Task: estimate the r2SCAN+rVV10 result for CdIn2GeN4 (Pmn21).
Answer: volume per atom 14.2 A^3/atom